Simulation summary

1. tetragonal Ca₄MgAg₃ (No. 123), neutral silver vacancy defect (site 3 of 3), 32-site supercell, all Δμ = 0 relative to the elemental phases: r2SCAN formation energy 0.66 eV